dissociation of protonated C$_{6}$H$_{5}$N$_{3}$ in water (C$_{6}$H$_{6}$N$_{3}$⁺ ⇌ C$_{6}$H$_{5}$N$_{3}$ + H⁺), ligand, in any protonation state: benzotriazole by r2SCAN-D4/SMD//B3LYP-D4 with 12 explicit outer waters (remark: the method's mean absolute error on like measurements is 2.0 log units) => ionisation constant pKa at 25 °C -0.4